Simulation summary

1. monoclinic Pb₅SnS₆ in C2/m, 119Sn Mössbauer spectrum: r2SCAN+rVV10 isomer shift at Sn nuclei (CaSnO₃ or SnO₂ standard) 3.89 mm/s, electric quadrupole splitting at the tin nucleus -0.03 mm/s, principal EFG component Vzz at the Sn site 0.34 ×10²¹ V/m², Sn-site field-gradient asymmetry parameter 0.01
2. trigonal BaMnSnF₆ in P3, 119Sn Mössbauer spectrum: DFT (r2SCAN) isomer shift at Sn nuclei (CaSnO₃ or SnO₂ standard) 3.95 mm/s, electric quadrupole splitting at the tin nucleus 1.21 mm/s, principal EFG component Vzz at the Sn site -14.7 ×10²¹ V/m², Sn-site field-gradient asymmetry parameter 0.00
3. tetragonal CrSnRuO₆ in P4₂nm, 119Sn Mössbauer spectrum: DFT (r2SCAN) isomer shift at Sn nuclei (CaSnO₃ or SnO₂ standard) 0.18 mm/s, electric quadrupole splitting at the tin nucleus -0.41 mm/s, principal EFG component Vzz at the Sn site 4.38 ×10²¹ V/m², Sn-site field-gradient asymmetry parameter 0.92
4. AgSnBr3 in P21/m, 119Sn Mössbauer spectrum: r2SCAN+rVV10 isomer shift at Sn nuclei (CaSnO₃ or SnO₂ standard) 3.94 mm/s, electric quadrupole splitting at the tin nucleus 0.64 mm/s, principal EFG component Vzz at the Sn site -7.56 ×10²¹ V/m², Sn-site field-gradient asymmetry parameter 0.30
5. trigonal Ca₂Zn₆Sn in P3̄m1, 119Sn Mössbauer spectrum: DFT (r2SCAN) isomer shift at Sn nuclei (CaSnO₃ or SnO₂ standard) 1.82 mm/s, electric quadrupole splitting at the tin nucleus -0.39 mm/s, principal EFG component Vzz at the Sn site 4.70 ×10²¹ V/m², Sn-site field-gradient asymmetry parameter 0.00
6. rhombohedral LiTiSn(PO₄)₃ in R3c, 119Sn Mössbauer spectrum: DFT (r2SCAN) isomer shift at Sn nuclei (CaSnO₃ or SnO₂ standard) -0.36 mm/s, electric quadrupole splitting at the tin nucleus -0.09 mm/s, principal EFG component Vzz at the Sn site 1.11 ×10²¹ V/m², Sn-site field-gradient asymmetry parameter 0.00
7. monoclinic Ba₂Zn₂SnAs₄ in C2/m, 119Sn Mössbauer spectrum: r2SCAN+rVV10 isomer shift at Sn nuclei (CaSnO₃ or SnO₂ standard) 3.16 mm/s, electric quadrupole splitting at the tin nucleus -0.57 mm/s, principal EFG component Vzz at the Sn site 6.88 ×10²¹ V/m², Sn-site field-gradient asymmetry parameter 0.16
8. monoclinic Y₄SnAsTe₂ in P2/m, 119Sn Mössbauer spectrum: r2SCAN+rVV10 isomer shift at Sn nuclei (CaSnO₃ or SnO₂ standard) 1.87 mm/s, electric quadrupole splitting at the tin nucleus -0.10 mm/s, principal EFG component Vzz at the Sn site 1.22 ×10²¹ V/m², Sn-site field-gradient asymmetry parameter 0.26
9. In3SnSe6 in P21/m, 119Sn Mössbauer spectrum: r2SCAN+rVV10 isomer shift at Sn nuclei (CaSnO₃ or SnO₂ standard) 2.67 mm/s, electric quadrupole splitting at the tin nucleus -0.16 mm/s, principal EFG component Vzz at the Sn site 1.93 ×10²¹ V/m², Sn-site field-gradient asymmetry parameter 0.29
10. cubic In₇Sn in Fm3̄m, 119Sn Mössbauer spectrum: DFT (r2SCAN) isomer shift at Sn nuclei (CaSnO₃ or SnO₂ standard) 2.86 mm/s, electric quadrupole splitting at the tin nucleus 0.00 mm/s
11. Sc4In3Sn in Pmm2, 119Sn Mössbauer spectrum: DFT (r2SCAN) isomer shift at Sn nuclei (CaSnO₃ or SnO₂ standard) 1.84 mm/s, electric quadrupole splitting at the tin nucleus 0.68 mm/s, principal EFG component Vzz at the Sn site -8.12 ×10²¹ V/m², Sn-site field-gradient asymmetry parameter 0.23
12. tetragonal SrIr₂Sn₂ in I4/mmm, 119Sn Mössbauer spectrum: DFT (r2SCAN) isomer shift at Sn nuclei (CaSnO₃ or SnO₂ standard) 1.59 mm/s, electric quadrupole splitting at the tin nucleus 0.23 mm/s, principal EFG component Vzz at the Sn site -2.72 ×10²¹ V/m², Sn-site field-gradient asymmetry parameter 0.00
13. orthorhombic Sc₄SnGeN in Cmcm, 119Sn Mössbauer spectrum: DFT (r2SCAN) isomer shift at Sn nuclei (CaSnO₃ or SnO₂ standard) 1.77 mm/s, electric quadrupole splitting at the tin nucleus 0.34 mm/s, principal EFG component Vzz at the Sn site -4.12 ×10²¹ V/m², Sn-site field-gradient asymmetry parameter 0.19
14. monoclinic Ag₃SnI₂F₆ in C2/m, 119Sn Mössbauer spectrum: DFT (r2SCAN) isomer shift at Sn nuclei (CaSnO₃ or SnO₂ standard) -0.20 mm/s, electric quadrupole splitting at the tin nucleus -0.28 mm/s, principal EFG component Vzz at the Sn site 3.40 ×10²¹ V/m², Sn-site field-gradient asymmetry parameter 0.12
15. hexagonal Ni₂SnTe in P6̄m2, 119Sn Mössbauer spectrum: DFT (r2SCAN) isomer shift at Sn nuclei (CaSnO₃ or SnO₂ standard) 1.94 mm/s, electric quadrupole splitting at the tin nucleus -0.98 mm/s, principal EFG component Vzz at the Sn site 11.8 ×10²¹ V/m², Sn-site field-gradient asymmetry parameter 0.00
16. tetragonal SrLa₂SnC in P4/mmm, 119Sn Mössbauer spectrum: DFT (r2SCAN) isomer shift at Sn nuclei (CaSnO₃ or SnO₂ standard) 1.79 mm/s, electric quadrupole splitting at the tin nucleus -0.34 mm/s, principal EFG component Vzz at the Sn site 4.13 ×10²¹ V/m², Sn-site field-gradient asymmetry parameter 0.00
17. monoclinic Y₃Zn₄Sn₂ in C2/m, 119Sn Mössbauer spectrum: DFT (r2SCAN) isomer shift at Sn nuclei (CaSnO₃ or SnO₂ standard) 1.71 mm/s, electric quadrupole splitting at the tin nucleus 0.52 mm/s, principal EFG component Vzz at the Sn site -5.85 ×10²¹ V/m², Sn-site field-gradient asymmetry parameter 0.68
18. hexagonal Y₃Rh₉Sn₃P₂ in P6̄2m, 119Sn Mössbauer spectrum: DFT (r2SCAN) isomer shift at Sn nuclei (CaSnO₃ or SnO₂ standard) 1.45 mm/s, electric quadrupole splitting at the tin nucleus -0.17 mm/s, principal EFG component Vzz at the Sn site 1.96 ×10²¹ V/m², Sn-site field-gradient asymmetry parameter 0.53
19. hexagonal LuAgSn in P6₃mc, 119Sn Mössbauer spectrum: DFT (r2SCAN) isomer shift at Sn nuclei (CaSnO₃ or SnO₂ standard) 1.65 mm/s, electric quadrupole splitting at the tin nucleus -0.43 mm/s, principal EFG component Vzz at the Sn site 5.15 ×10²¹ V/m², Sn-site field-gradient asymmetry parameter 0.00
20. hexagonal TiSnSe₂ in P6₃/mmc, 119Sn Mössbauer spectrum: DFT (r2SCAN) isomer shift at Sn nuclei (CaSnO₃ or SnO₂ standard) 3.12 mm/s, electric quadrupole splitting at the tin nucleus -0.96 mm/s, principal EFG component Vzz at the Sn site 11.5 ×10²¹ V/m², Sn-site field-gradient asymmetry parameter 0.00
21. orthorhombic Ba₅Sn₂Sb₆ in Pbam, 119Sn Mössbauer spectrum: r2SCAN+rVV10 isomer shift at Sn nuclei (CaSnO₃ or SnO₂ standard) 1.94 mm/s, electric quadrupole splitting at the tin nucleus 0.39 mm/s, principal EFG component Vzz at the Sn site -4.50 ×10²¹ V/m², Sn-site field-gradient asymmetry parameter 0.59
22. CaSnS3 in R-3, 119Sn Mössbauer spectrum: DFT (r2SCAN) isomer shift at Sn nuclei (CaSnO₃ or SnO₂ standard) 1.07 mm/s, electric quadrupole splitting at the tin nucleus -0.03 mm/s, principal EFG component Vzz at the Sn site 0.32 ×10²¹ V/m², Sn-site field-gradient asymmetry parameter 0.00
23. Ba2CaSnS4 in P2/m, 119Sn Mössbauer spectrum: r2SCAN+rVV10 isomer shift at Sn nuclei (CaSnO₃ or SnO₂ standard) 4.08 mm/s, electric quadrupole splitting at the tin nucleus -0.03 mm/s, principal EFG component Vzz at the Sn site 0.30 ×10²¹ V/m², Sn-site field-gradient asymmetry parameter 0.59
24. Sr3Au6Sn2Si in P-3m1, 119Sn Mössbauer spectrum: DFT (r2SCAN) isomer shift at Sn nuclei (CaSnO₃ or SnO₂ standard) 2.26 mm/s, electric quadrupole splitting at the tin nucleus 0.93 mm/s, principal EFG component Vzz at the Sn site -11.2 ×10²¹ V/m², Sn-site field-gradient asymmetry parameter 0.00
25. orthorhombic ScPd₃Sn in Cmcm, 119Sn Mössbauer spectrum: DFT (r2SCAN) isomer shift at Sn nuclei (CaSnO₃ or SnO₂ standard) 1.40 mm/s, electric quadrupole splitting at the tin nucleus -0.20 mm/s, principal EFG component Vzz at the Sn site 2.31 ×10²¹ V/m², Sn-site field-gradient asymmetry parameter 0.59